Calculated properties

## Ta3Ga2 [P4/mbm]
DFT (r2SCAN) results
incompressibility: 201 GPa

## Sc4CoNi2Pd [R-3m]
DFT (r2SCAN) results
incompressibility: 111 GPa

## Lu4Zr3O12 [P-1, #2]
DFT (r2SCAN) results
incompressibility: 181 GPa

## brownmillerite-type Sr2In2O5
DFT (r2SCAN) results
incompressibility: 111 GPa

## CaU(PO4)2 [Pnma]
r²SCAN+U results
incompressibility: 127 GPa

## Mg8RuGa2 [C2/m, #12]
DFT (r2SCAN) results
incompressibility: 51 GPa

## Ho5NiPb3 [P6_3/mcm, #193]
DFT (r2SCAN) results
incompressibility: 65 GPa

## FePt6Cu [Fm-3m, #225]
DFT (r2SCAN) results
incompressibility: 246 GPa

## NbNi9Cu2 [P4/mmm, #123]
DFT (r2SCAN) results
incompressibility: 212 GPa

## Zr6PtSn2 [P-62m, #189]
DFT (r2SCAN) results
incompressibility: 120 GPa

## CaCr2HfO6 [R3, #146]
r²SCAN+U results
incompressibility: 177 GPa

## Ag2GeS3 [Imm2, #44]
DFT (r2SCAN) results
incompressibility: 58 GPa